1. cubic InPtMg (space group F-43m, #216): MS2 mean atomic volume 20.7 Å³ per atom
2. rhombohedral Zn3CdMgTe5 (space group R3m, #160): SevenNet-0 (machine-learned potential) mean atomic volume 31.8 Å³ per atom
3. trigonal MoWTa2N4 (space group P3m1, #156): DFT (PBEsol) mean atomic volume 10.2 Å³ per atom
4. AlNbO4 (space group F-43m): DFT (r2SCAN) mean atomic volume 23.6 Å³ per atom
5. monoclinic Sn2Si8GeC (space group Cm, #8): hybrid DFT (HSE06) mean atomic volume 20.6 Å³ per atom
6. monoclinic CdN2F2 (space group C2/m, #12): rVV10 mean atomic volume 16.2 Å³ per atom
7. Ba2CaAl2As4 (space group C2/m): DFT (r2SCAN) mean atomic volume 27.1 Å³ per atom
8. tetragonal TiK2H5 (space group P4/mmm, #123): PET-OMat-S (machine-learned potential) mean atomic volume 17.9 Å³ per atom
9. SrZn3Al4 (space group P4/mmm): DFT (r2SCAN) mean atomic volume 19.2 Å³ per atom
10. YScAl2N4 (space group C2/m), +1.5% biaxial strain in the (001) plane: PET-OMat-S+D3(BJ) (machine-learned potential) mean atomic volume 10.7 Å³ per atom
11. Fe4Pt5 (space group I4/mmm): EAM (force field) mean atomic volume 13.0 Å³ per atom
12. gallium(III) antimonide: r2SCAN+D3(BJ) mean atomic volume 28.4 Å³ per atom
13. tetragonal Al3InAu2 (space group P-4m2, #115): hybrid DFT (HSE06) mean atomic volume 19.5 Å³ per atom
14. Mg3Cu6Al2Ga (space group C2/m): optPBE-vdW mean atomic volume 14.5 Å³ per atom
15. Mg2AuZn3 (space group R-3m): DFT (PBEsol) mean atomic volume 16.4 Å³ per atom
16. hexagonal AlCr2B (space group P63/mmc, #194), uniaxial strain ε = -0.8% along [11-20]: r2SCAN+rVV10 mean atomic volume 11.1 Å³ per atom